Simulation summary

1. CuMgPtO4 [Imma]: r²SCAN sizes of spin moments (with spin-orbit coupling, Cu) 0.59 μB
2. orthorhombic NpTa$_2$N$_5$ [Cmcm]: r²SCAN sizes of spin moments (with spin-orbit coupling, Np) 1.61 μB
3. hexagonal Pu$_2$H$_3$Se [P6$_3$/mmc]: r²SCAN sizes of spin moments (with spin-orbit coupling, Pu) 4.35 μB, net spin moment (with spin-orbit coupling) 10.68 μB per formula unit
4. cubic Fr$_2$AgPuBr$_6$ [Fm$\bar{3}$m]: r²SCAN+rVV10 sizes of spin moments (with spin-orbit coupling, Pu) 4.63 μB, net spin moment (with spin-orbit coupling) 4.85 μB per formula unit
5. monoclinic Ra$_2$Cu$_2$NpS$_5$ [C2/m]: r²SCAN sizes of spin moments (with spin-orbit coupling, Np) 2.84 μB
6. monoclinic Ac$_3$MnGa$_2$O$_9$ [C2/m]: r²SCAN+U sizes of spin moments (with spin-orbit coupling, Mn) 3.32 μB, net spin moment (with spin-orbit coupling) 4.00 μB per formula unit
7. HgPuO4 [P21/c]: r²SCAN sizes of spin moments (with spin-orbit coupling, Pu) 1.67 μB, net spin moment (with spin-orbit coupling) 1.86 μB per formula unit
8. cubic MnRuIrGe [F$\bar{4}$3m]: r²SCAN sizes of spin moments (with spin-orbit coupling, Mn) 3.66 μB
9. hexagonal Mg$_{14}$NbBi [P$\bar{6}$m2]: r²SCAN sizes of spin moments (with spin-orbit coupling, Nb) 1.27 μB
10. In3UCl7 [Cm]: r²SCAN+U sizes of spin moments (with spin-orbit coupling, U) 1.76 μB, net spin moment (with spin-orbit coupling) 1.89 μB per formula unit
11. tetragonal NiIrPt [P4/nmm]: r²SCAN sizes of spin moments (with spin-orbit coupling, Ni) 0.72 μB, sizes of spin moments (with spin-orbit coupling, Ir) 0.27 μB
12. orthorhombic GdPu$_2$H$_8$ [Immm]: r²SCAN sizes of spin moments (with spin-orbit coupling, Gd) 6.81 μB, sizes of spin moments (with spin-orbit coupling, Pu) 4.22 μB
13. tetragonal VPd$_{15}$Bi$_4$ [P4/mmm]: r²SCAN sizes of spin moments (with spin-orbit coupling, V) 1.89 μB, net spin moment (with spin-orbit coupling) 2.17 μB per formula unit
14. Cs3Sr2NpSe6 [C2/m]: r²SCAN+rVV10 sizes of spin moments (with spin-orbit coupling, Np) 2.41 μB
15. HfTiI6 [C2/m]: r²SCAN+U+rVV10 sizes of spin moments (with spin-orbit coupling, Ti) 1.53 μB
16. tetragonal V$_5$W$_2$Cr [I4/mmm]: r²SCAN sizes of spin moments (with spin-orbit coupling, Cr) 1.12 μB
17. Na2CeNpBr8 [P-1]: r²SCAN+U sizes of spin moments (with spin-orbit coupling, Ce) 1.00 μB, sizes of spin moments (with spin-orbit coupling, Np) 3.61 μB, net spin moment (with spin-orbit coupling) 4.87 μB per formula unit
18. cubic NbMn$_4$Sn [F$\bar{4}$3m]: r²SCAN sizes of spin moments (with spin-orbit coupling, Mn) 2.75 μB
19. tetragonal CrIrSbO$_6$ [P4$_2$nm]: r²SCAN+U sizes of spin moments (with spin-orbit coupling, Cr) 2.38 μB, sizes of spin moments (with spin-orbit coupling, Ir) 0.38 μB, net spin moment (with spin-orbit coupling) 2.07 μB per formula unit
20. trigonal CsNaPuF$_6$ [P$\bar{3}$1c]: r²SCAN sizes of spin moments (with spin-orbit coupling, Pu) 3.33 μB, net spin moment (with spin-orbit coupling) 3.83 μB per formula unit
21. orthorhombic CsMgPuTe$_3$ [Cmcm]: r²SCAN+rVV10 sizes of spin moments (with spin-orbit coupling, Pu) 4.81 μB, net spin moment (with spin-orbit coupling) 4.87 μB per formula unit
22. hexagonal TaS$_2$ (tantalum disulfide) [P6$_3$/mmc]: r²SCAN+rVV10 sizes of spin moments (with spin-orbit coupling, Ta) 0.18 μB, net spin moment (with spin-orbit coupling) 0.40 μB per formula unit
23. orthorhombic Y$_2$CoIrZn [Imm2]: r²SCAN sizes of spin moments (with spin-orbit coupling, Co) 1.24 μB
24. EuAuGe [Imm2]: r²SCAN sizes of spin moments (with spin-orbit coupling, Eu) 6.77 μB, net spin moment (with spin-orbit coupling) 7.05 μB per formula unit
25. monoclinic Rb$_3$YNp$_2$Te$_6$ [C2/m]: r²SCAN+rVV10 sizes of spin moments (with spin-orbit coupling, Np) 3.72 μB
26. tetragonal Sc$_5$Sn$_3$ [I4/mcm]: r²SCAN sizes of spin moments (with spin-orbit coupling, Sc) 0.48 μB, net spin moment (with spin-orbit coupling) 3.85 μB per formula unit
27. Cs2NaAmBr6 [Fm-3m]: r²SCAN+rVV10 sizes of spin moments (with spin-orbit coupling, Am) 5.62 μB, net spin moment (with spin-orbit coupling) 5.84 μB per formula unit
28. rhombohedral BaNiIr$_2$ [R$\bar{3}$m]: r²SCAN sizes of spin moments (with spin-orbit coupling, Ni) 0.55 μB, sizes of spin moments (with spin-orbit coupling, Ir) 0.32 μB
29. monoclinic CsTlTcBr$_6$ [C2]: r²SCAN+rVV10 sizes of spin moments (with spin-orbit coupling, Tc) 2.13 μB
30. monoclinic LiGdW$_2$O$_8$ (lithium gadolinium tungstate) [P2/c]: r²SCAN sizes of spin moments (with spin-orbit coupling, Gd) 6.82 μB
31. orthorhombic Ti$_2$VSb [Ama2]: r²SCAN sizes of spin moments (with spin-orbit coupling, V) 1.47 μB
32. trigonal Ba$_3$Ce$_2$PuO$_9$ [P$\bar{3}$m1]: r²SCAN sizes of spin moments (with spin-orbit coupling, Pu) 3.30 μB, net spin moment (with spin-orbit coupling) 3.83 μB per formula unit